DFT results

Compound; Symmetry; Case; Functional; Remark; Result
parkerite (Ni3Bi2S2); -; r²SCAN geometry, cell setting with c < b < a; HSE06 + Boltzmann transport with a constant relaxation time; the same calculation in r2SCAN missed its lab check on Hall coefficients for a constant mean free path; direction-averaged initial slope dρ_H/dB of the ordinary Hall resistivity at 295 K (negative if electron-like) 3.13 ×10⁻¹⁰ m³/C
Mo2N; I41/amd; r2SCAN structure; PBEsol + Boltzmann transport with a constant mean free path; "the same calculation in r2SCAN missed its lab check; the lattice has imaginary phonons at 295 K in one or more functionals"; "initial slope dρ_H/dB of the ordinary Hall resistivity for B ∥ a at 295 K (negative if electron-like) -1.57 ×10⁻¹⁰ m³/C; weak-field ordinary Hall constant at 295 K for a c-axis field (positive if hole-like) -1.72 ×10⁻¹⁰ m³/C; direction-averaged initial slope dρ_H/dB of the ordinary Hall resistivity at 295 K (negative if electron-like) -1.62 ×10⁻¹⁰ m³/C"
A15 Zr3Au; Pm-3n; -; r²SCAN + Boltzmann transport with electron-phonon scattering; this method missed its lab check on Hall coefficients for a constant mean free path; "ordinary Hall effect (OHE) coefficient at 295 K (weak field, negative for electrons) -1.70 ×10⁻¹⁰ m³/C; 295 K carrier Hall mobility (phonon scattering only) 3.5 cm2/V·s"
cubic PdSbTe; P213; r2SCAN-relaxed structure; PBEsol + Boltzmann transport with a constant relaxation time; "the same calculation in r2SCAN missed its lab check on Hall coefficients for a constant mean free path; the mean Hall coefficient's sign depends on the scattering that is assumed"; ordinary Hall effect (OHE) coefficient at 295 K (weak field, negative for electrons) -1.75 ×10⁻¹⁰ m³/C
Li2PdH2; I4/mmm; r2SCAN structure; r²SCAN + SOC + Boltzmann transport with a constant mean free path; "the same calculation in r2SCAN missed its lab check; so anisotropic that a polycrystal's value can lie far from the mean"; "initial slope dρ_H/dB of the ordinary Hall resistivity for B ∥ a at 295 K (negative if electron-like) -5.48 ×10⁻¹⁰ m³/C; weak-field ordinary Hall constant at 295 K for a c-axis field (positive if hole-like) -7.04 ×10⁻¹⁰ m³/C; direction-averaged initial slope dρ_H/dB of the ordinary Hall resistivity at 295 K (negative if electron-like) -6.00 ×10⁻¹⁰ m³/C"
tetragonal LaPtGe; I41md; r2SCAN-relaxed structure; HSE06 + Boltzmann transport with a constant relaxation time; the same calculation in r2SCAN missed its lab check on Hall coefficients for a constant mean free path; "initial slope dρ_H/dB of the ordinary Hall resistivity for B ∥ a at 295 K (negative if electron-like) 4.52 ×10⁻¹⁰ m³/C; weak-field ordinary Hall constant at 295 K for a c-axis field (positive if hole-like) 0.382 ×10⁻¹⁰ m³/C; direction-averaged initial slope dρ_H/dB of the ordinary Hall resistivity at 295 K (negative if electron-like) 3.14 ×10⁻¹⁰ m³/C"
Zr3O; R-3c; r2SCAN structure; r²SCAN + SOC + Boltzmann transport with a constant relaxation time; "the same calculation in r2SCAN missed its lab check on Hall coefficients for a constant mean free path; a component's sign depends on the scattering that is assumed; so anisotropic that a polycrystal's value can lie far from the mean"; "initial slope dρ_H/dB of the ordinary Hall resistivity for B ∥ a at 295 K (negative if electron-like) -10.9 ×10⁻¹⁰ m³/C; weak-field ordinary Hall constant at 295 K for a c-axis field (positive if hole-like) -8.07 ×10⁻¹⁰ m³/C; direction-averaged initial slope dρ_H/dB of the ordinary Hall resistivity at 295 K (negative if electron-like) -9.95 ×10⁻¹⁰ m³/C"
ullmannite (NiSbS); -; r2SCAN-relaxed structure; LAK + Boltzmann transport with a constant relaxation time; "the same calculation in r2SCAN missed its lab check on Hall coefficients for a constant mean free path; the mean Hall coefficient's sign depends on the scattering that is assumed; may not be converged"; ordinary Hall effect (OHE) coefficient at 295 K (weak field, negative for electrons) -9.90 ×10⁻¹⁰ m³/C
cubic Au2TiAl; Fm-3m; r2SCAN-relaxed structure; PBEsol + Boltzmann transport with a constant mean free path; "the same calculation in r2SCAN missed its lab check; the lattice has imaginary phonons at 295 K in one or more functionals"; ordinary Hall effect (OHE) coefficient at 295 K (weak field, negative for electrons) -4.22 ×10⁻¹⁰ m³/C
tetragonal Ta5Sb4; I4/m; r2SCAN-relaxed structure; r²SCAN + Boltzmann transport with a constant relaxation time; "this method missed its lab check on Hall coefficients for a constant mean free path; a component's sign depends on the scattering that is assumed"; "initial slope dρ_H/dB of the ordinary Hall resistivity for B ∥ a at 295 K (negative if electron-like) -1.49 ×10⁻¹⁰ m³/C; weak-field ordinary Hall constant at 295 K for a c-axis field (positive if hole-like) -14.2 ×10⁻¹⁰ m³/C; direction-averaged initial slope dρ_H/dB of the ordinary Hall resistivity at 295 K (negative if electron-like) -5.72 ×10⁻¹⁰ m³/C"
hexagonal LuIrSn; P-62m; r2SCAN-relaxed structure; HSE06 + Boltzmann transport with a constant mean free path; "the same calculation in r2SCAN missed its lab check; a component's sign depends on the scattering that is assumed; so anisotropic that a polycrystal's value can lie far from the mean"; "initial slope dρ_H/dB of the ordinary Hall resistivity for B ∥ a at 295 K (negative if electron-like) -0.328 ×10⁻¹⁰ m³/C; weak-field ordinary Hall constant at 295 K for a c-axis field (positive if hole-like) 13.5 ×10⁻¹⁰ m³/C; direction-averaged initial slope dρ_H/dB of the ordinary Hall resistivity at 295 K (negative if electron-like) 4.29 ×10⁻¹⁰ m³/C"
cubic Y3Ni6Ga2; Im-3m; r2SCAN-relaxed structure; r²SCAN + SOC + Boltzmann transport with a constant relaxation time; the same calculation in r2SCAN missed its lab check on Hall coefficients for a constant mean free path; ordinary Hall effect (OHE) coefficient at 295 K (weak field, negative for electrons) -8.54 ×10⁻¹⁰ m³/C